Computed values

TASK predicts that a V_O–H pair near the monoclinic HfO2(001)/amorphous SiO2 heterointerface (2.0 Å into the amorphous SiO2 from interface 1) (remark: one site in one model; a metastable level in HSE06; the passivant doesn't stay bonded at the defect; includes a wider rearrangement of the stack; the same calculation in HSE06 missed its lab check) has a thermodynamic transition level ε(+3/+2) referenced to the valence band maximum of monoclinic HfO2 of 4.10 eV.